Simulation summary

Compound; Space group; System; Functional; Result; expt.
Zr11Ge5O32; P-4; (001) surface; r²SCAN; E_surf 1.24 J/m^2; -
GaMnRh₃Si; P3m1, No. 156; -; r²SCAN; "volumetric mass density 9.58 g/cm3; ΔE vs. competing phases 32 meV atom⁻¹; atomisation energy per atom 5.24 eV/atom; electronic DOS g(E_F) 0.42 per eV per atom"; -
ZrTaSi; I4/mmm; -; r²SCAN; K_0 162 GPa; -
LiZr2N3; P-3m1; -; r²SCAN; E_form -1.65 eV/atom; -
AsCuGa₂Se₂; I4̄m2, No. 119; -; r²SCAN; "shear elastic modulus 36 GPa; Young's modulus 92 GPa"; -
BrPSn; I4₁/a, No. 88; -; r2SCAN+rVV10; E_form -0.38 eV/atom; -
BrLa₂Ni₂; P6̄m2, No. 187; -; r²SCAN; E_form -0.90 eV/atom; -
C₂TeY₂; C2/m, No. 12; -; r²SCAN; V/N 19.9 Å³ per atom; -
Te₃₁Zr₁₆ (0001) surface; P3m1, No. 156; slab: large; r²SCAN; "meta-GGA (r2SCAN) adsorption energy for *H -0.47 eV; meta-GGA (r2SCAN) adsorption energy for *N -2.82 eV; r2SCAN adsorption energy of H relative to that of N 2.34 eV"; -
GaMn₂Ni₃ (116) surface; I4/mmm, No. 139; -; r²SCAN; "meta-GGA (r2SCAN) adsorption energy for *O -0.71 eV; meta-GGA (r2SCAN) adsorption energy for *C 2.26 eV; r2SCAN adsorption energy of C relative to that of O 2.97 eV"; -
zincblende MgTe; -; -; r²SCAN; "volumetric mass density 3.73 g/cm3; ΔE vs. competing phases -524 meV atom⁻¹; atomisation energy per atom 3.05 eV/atom"; "MgTe (phase not stated): cohesive energy = 132 kcal/mol, or 2.86 eV per atom (four-coordinate structure); MgTe (wurtzite, P63mc): density = 3.86 g/cm³ (calculated density)"
RhZr4Te8; P-3m1; (0001) surface, slab: large; r²SCAN; meta-GGA (r2SCAN) adsorption energy for *F -0.38 eV; -